First-principles data

goethite (HFeO2), AFM, alternating (010) planes by DFT-PBE → density 4.198 g cm⁻³, mean NN distance 1.433 Å; vs expt.: HFeO2 (goethite (α), Pnma): density = 4.3 g/cm³
Rb2Au2Zr2PN3 in Fmm2, No. 42 by DFT-PBEsol → density 5.461 g cm⁻³, mean NN distance 2.223 Å, a-axis length 7.064 Å, cell parameter along the b axis 8.630 Å, c-axis length 16.37 Å, ⟨dNN⟩ (Zr site, 3-fold coordination) 2.046 Å
SbWAs3 in R-3c, No. 167 by DFT-PBEsol → density 8.495 g cm⁻³, mean NN distance 2.553 Å, a-axis length 7.117 Å, c-axis length 14.18 Å, ⟨dNN⟩ (Sb site, 11-fold coordination) 3.159 Å
Fe2CO in R-3m, No. 166, AFM, alternating (11-20) planes by DFT (LDA) → density 6.877 g cm⁻³, mean NN distance 1.919 Å
Bi2CrIrO6 in P4mm, No. 99 by DFT-PBEsol → density 10.28 g cm⁻³, mean NN distance 2.052 Å, a-axis length 3.909 Å, c-axis length 8.017 Å, ⟨dNN⟩ (Ir site, 6-fold coordination) 2.011 Å
Hf2ZrGeO8 in R3m, No. 160 by DFT-PBEsol → density 8.735 g cm⁻³, mean NN distance 2.117 Å, a-axis length 3.526 Å, c-axis length 34.37 Å, ⟨dNN⟩ (Ge site, 8-fold coordination) 2.094 Å
NaCdSb in P4/nmm, No. 129 by DFT-PBEsol → density 5.306 g cm⁻³, mean NN distance 3.018 Å, a-axis length 4.594 Å, c-axis length 7.628 Å, ⟨dNN⟩ (Na site, 9-fold coordination) 3.387 Å
cubic perovskite BaTiO3, +1% axial strain in the [110] direction by DFT (r2SCAN) → density 6.043 g cm⁻³, mean NN distance 2.163 Å, d_min(Ti–first shell) 1.991 Å, first-shell Ti bond distance (max.) 2.006 Å, avg. transverse strain εT -0.217 %; vs expt.: unstrained BaTiO3 (cubic, Pm-3m): density = 6.02 g/cm³